DFT results

At the RPBE-D3//r2SCAN+rVV10 level, SiH3(NiPr2) on fluorinated wurtzite ZnO(10-10) with 11.9 F/nm² (molecular adsorbate, areal density 0.75 nm⁻²) (remark: not checked against measurements; the surface is metastable, as it has a lower form; a bond of the surface opens) shows an adsorption energy (negative if bound) of -1.25 eV. According to GGA-PBEsol, m-phase HfO2 (P21/c) with a titanium content of 6.25% of all cations (in-plane lattice fixed to the polar phase's (111) plane at +1% biaxial strain, most stable orientation of this phase, one Hf30Ti2O64 special quasirandom structure) (remark: not checked against measurements; the monoclinic phase is strongly distorted) has a mean static permittivity (at fixed strain) of 32.1, a static permittivity normal to the film (at fixed strain, with its long axis at about 55° to the film's normal, its twofold axis at about 55° to the film's normal and the normal within its acute angle) of 22.9, a mean optical permittivity of 5.05, a lowest principal static permittivity (at fixed strain) of 17.4, a middle principal static permittivity (at fixed strain) of 27.2 and a highest principal static permittivity (at fixed strain) of 51.5.